DFT results

Compound, Case, Functional, Remark, "ΔEB(O 1s, initial state) with respect to the pristine-film O average [eV]", "Initial-state contribution to the O 1s binding energy shift, referenced to the same atom with no defect present [eV]"
amorphous In-Ga-Zn oxide (In:Ga:Zn = 1:3:2), "O atom (bonded to 2 In and 1 Ga; 2.86 Å from the defect) at interstitial H (charge +1; as a hydroxyl; nearest metals Ga at 2.5 Å, Zn at 2.7 Å, In at 2.8 Å, Ga at 3.4 Å and Ga at 3.4 Å)", r2SCAN, "not checked against measurements; a learned potential made the glass; without the cell's charged background, about 0.2 eV higher per unit of positive charge; with the core hole its sign may differ", 0.09, 0.03
amorphous InGaZnO4, "O atom (bonded to 1 In, 2 Ga and 1 Zn; 3.66 Å from the defect) at an O vacancy (charge +2; the missing O was bonded to 2 In and 2 Zn; nearest metals Zn at 2.1 Å, In at 2.3 Å, In at 2.4 Å, Zn at 2.6 Å and Ga at 3.2 Å)", r2SCAN, "not checked against measurements; a learned potential made the glass; without the cell's charged background, about 0.2 eV higher per unit of positive charge; with the core hole its sign may differ", 0.88, 0.36